Computed values

Q: What does transition-state theory on ωB97M-V//r2SCAN+rVV10 give for the reaction GeH4(g) + H* → GeH3* + H2(g) (exchange with a surface group; the molecule's Ge atom gives one of its own H atoms to the leaving group, and takes the surface's) at a surface Si atom on H-terminated Si0.75Ge0.25(001)-(2×1) at the in-plane lattice parameter of Si (−1.0% strain) (2.36 nm² cell) (remark: not checked against measurements; a higher saddle may lie on the way; one random arrangement of the alloy; other bonds change too)?
A: The log10 of the reaction rate per free site in s⁻¹ from the gas at 1 Torr and 400 °C is -10.3, the log10 of the reaction rate per free site in s⁻¹ from the gas at 1 Torr and 600 °C is -6.8, the log10 of the reaction rate per free site in s⁻¹ from the gas at 1 Torr and 800 °C is -4.6, the log10 of the reaction rate per free site in s⁻¹ from the gas at 1 Torr and 1000 °C is -3.0, the log10 of the surface reaction rate constant in s⁻¹, starting from the adsorbed state, at 400 °C is -2.9 and the log10 of the surface reaction rate constant in s⁻¹, starting from the adsorbed state, at 600 °C is 0.9.